Calculated properties

compound  system  theory  remark  initial-state Zn 1s core-level binding energy shift relative to the Zn average in the defect-free film [eV]  Zn 1s BE shift (initial state only, same atom, defective minus pristine) [eV]
amorphous InGaZnO_x (In/Ga/Zn molar ratio 1/1/2)  Zn atom (bonded to 4 O; 2.74 Å from the defect) at interstitial H (charge -1; as H on metal; nearest metals Zn at 1.7 Å, Zn at 1.9 Å, In at 2.2 Å, Zn at 2.7 Å and Ga at 3.5 Å)  r2SCAN  not checked against measurements; a learned potential made the glass; usually not the lowest form at this charge; without the cell's charged background, about 0.2 eV higher per unit of positive charge; with the core hole its sign may differ  0.29  -0.06
InGaZnO₄ (amorphous, low density, 5.24 g/cm³)  Zn atom (bonded to 4 O; 2.10 Å from the defect) at an O vacancy (charge +2; the missing O was bonded to 1 In, 2 Ga and 1 Zn; nearest metals Ga at 1.9 Å, Ga at 2.0 Å, Zn at 2.1 Å, In at 2.5 Å and Zn at 3.7 Å)  r2SCAN  not checked against measurements; a learned potential made the glass; includes a lasting rearrangement of the glass; without the cell's charged background, about 0.2 eV higher per unit of positive charge; with the core hole its sign may differ  -0.06  -0.33